Simulation summary

the transition state of the gas-phase oxidative addition Rh(hfac)(CO) + N2H4 → Rh(hfac)(NH2)2(CO), singlet path; hfac: hexafluoroacetylacetonate by ωB97X-D3(BJ) (remark: spin-contaminated) -> breaking N-N bond distance 1.96 angstrom, MBO(N–N) for the bond being broken 0.58, Rh-N distance of the shorter forming bond 1.97 angstrom, Rh-N Mayer bond order of the shorter forming bond 0.78, interatomic distance of the longer forming Rh-N bond 2.28 angstrom, MBO(Rh-N), longer forming bond 0.50